DFT results

At the DFT-PBEsol level, an Al substitutional on Si (Al_Si) (site 4 of 7) in GeSi7 (space group No. 8) (x_Al = 3.57%) (remark: doubtful: the k-points may have missed a band edge, or a crossing of bands) shows a theoretical width of the largest electronic gap close to E_F of 0.434 eV. At the DFT-PBEsol level, Si2GeC (space group No. 115) (remark: doubtful: it includes the strain energy of another functional's geometry) shows a formation energy referenced to the F-43m phases of SiGe and SiC of 407.6 meV per atom. According to DFT-PBEsol, a (001) slab of Nb5Se2S2 (space group No. 12) (thickness t = 6.9 Å) has an E_vac − E_F of 3.61 eV. According to DFT-PBE, Hg substituting for Al in ScIn2AlN4 (space group P-42m) (1 in 4) has a net spin magnetic moment per cell of 0.928 μ_B and a largest single-site spin moment (m_max) of 0.111 μ_B. At the AM05 level, a neutral vacancy on the Zr sublattice (V_Zr) in C15 ZrZn2 (24-atom simulation cell) (remark: doubtful) shows a density of electronic states g(E) within roughly 0.4 eV on either side of the Fermi level of 0.748 states/eV per atom. According to DFT-HSE06, a (11-20) slab of LiSbTe2 (space group No. 166) (thickness t = 6.4 Å) (remark: doubtful: the step to a band edge, which was taken from another method's bands, may not hold here) has an E_vac − E_F of 4.52 eV. At the DFT-PBEsol level, a neutral vacancy on the La sublattice (V_La) in La2O2Se (space group No. 164) (30-atom simulation cell) (remark: doubtful) shows a net spin magnetic moment per cell of 0.912 μ_B. Experiment gives ZnSe (zincblende, F-43m) a band gap of 2.67 eV. According to LDA (VWN), ZnSe (space group P4/nmm) has a theoretical band-gap energy of 1.39 eV. Experiment gives PbTe (Fm-3m) an ionisation energy of 4.9 eV (photoemission threshold). According to HSE06@PBE, a (110) slab of rock-salt PbTe (thickness t = 13.9 Å) has an ionisation energy of 5.06 eV. At the DFT-PBE level, a (10-10) slab of delafossite CuInO2 (thickness t = 4.8 Å) shows a mean distance to the closest neighbouring atom of 1.883 Å, a height difference between the highest and lowest nuclei in the film of 4.335 Å and a separation of the closest pair of atoms of 1.720 Å. According to DFT (LDA), zinc-blende CdTe (space group No. 216) has a linear birefringence (e-ray index minus o-ray index) of 0.000. According to DFT-PBEsol, a (10-10) thin film of ZnS (slab thickness of about 10 Å) has an electron affinity of 3.70 eV. According to HSE06@PBE, In2AlAs3 (space group No. 119) has a theoretical minimum vertical band gap of 0.769 eV. According to SCAN, Ga4PSb3 (space group No. 38) (remark: doubtful: it includes the strain energy of another functional's geometry) has an E_form of -0.17 eV/atom. According to DFT-r2SCAN, a Li substitutional on Au (Li_Au) in A15 Ti3Au (1 of 8 replaced) has a lattice parameter a of 5.093 Å, an average nearest-neighbor distance at the 12-coordinate dopant site of 2.874 Å and a volumetric strain based on volume per atom of 0.255 %. Experiment gives BaS (cubic, Fm-3m) an electron affinity of 0.84 eV (800 K). According to DFT-PBEsol, a (110) slab of rock-salt BaS (thickness t = 11.2 Å) has an electron affinity of 2.17 eV. At the DFT-r2SCAN level, a neutral C vacancy in Zr2CN (space group P4/mmm) (32-atom cell) shows a density of electronic states g(E) within roughly 0.4 eV on either side of the Fermi level of 0.255 states/eV per atom. At the WC level, a 2D sheet of VCl3 shows a largest single-site spin moment (m_max) of 1.714 μ_B. According to PBE+rVV10L, a (10-10) thin film of NbN (~10 Å thick, outermost Nb replaced by Ta) has a density of electronic states g(E) within roughly 0.2 eV on either side of the Fermi level of 0.456 states/eV per atom. According to DFT-PBE, a neutral In vacancy in CuAu-ordered InGaSb2 (space group P-4m2) (32-atom cell, from the pure elements) (remark: doubtful) has an energy of formation of 1.72 eV. According to MACE-MPA-0 (machine-learned potential), a 2D sheet of La2O2Bi2SeS3 (remark: doubtful: the cell and its end members may not have kept one structure) has a mixing energy relative to isostructural LaOBiS2 and LaOBiSe2 sheets of 12.33 meV per atom. At the DFT (LDA) level, a 2D sheet of 2H-TaS2 (space group No. 194) (layer count 3) shows a density of electronic states g(E) within roughly 0.2 eV on either side of the Fermi level of 0.754 states/eV per atom. According to DFT-PBE, a (11-20) slab of α-NiS (space group No. 194) (thickness t = 3.4 Å) has a density of electronic states g(E) within roughly 0.4 eV on either side of the Fermi level of 1.045 states/eV per atom. At the DFT-PBEsol level, the (100) surface of Cs2SnBrCl5 (space group I4mm) (3.7 Å film) shows a mean distance to the closest neighbouring atom of 2.691 Å, a height difference between the highest and lowest nuclei in the film of 3.450 Å and a separation of the closest pair of atoms of 2.452 Å. According to PBE+D4, AlIn7Ga4As12 (space group No. 1) (remark: doubtful: it includes the strain energy of another functional's geometry) has an E_form of -0.19 eV/atom. According to r2SCAN+rVV10, MgSnN2 (space group No. 156) (at a (0001) biaxial strain of -2%) has a theoretical ε(lowest unoccupied) − ε(highest occupied) of 0.029 eV. According to DFT-HSE06, a (11-20) slab of KMgNiO6I (space group No. 149) (thickness t = 10.4 Å) has a total magnetic moment per atom of 0.10 μB per atom. According to PBE+D3(BJ), the neutral H interstitial (H_i) in rhombohedral Sb2Se3 (Se-rich limit, 35-atom supercell) has an energy of formation of 1.09 eV. According to SevenNet-0+D3(BJ) (machine-learned potential), GeSiO4 (space group No. 31) has a cell volume per atom of 8.7 Å^3/atom. At the DFT-PBEsol level, a neutral vacancy on the O sublattice (V_O) in spinel CdGa2O4 (28-atom simulation cell) shows a mean radial displacement of the defect's first coordination shell (positive outward) of -0.099 Å and a maximum host-atom displacement of 0.558 Å. At the RPBE level, a (100) slab of VNbO4 (space group No. 119) (thickness t = 5.8 Å) (remark: doubtful: it includes the strain energy of another functional's geometry) shows a surface energy γ of 0.60 J/m². According to MACE-MPA-0 (machine-learned potential), Ga5P4Sb (space group No. 8) has a cell volume per atom of 22.5 Å^3/atom.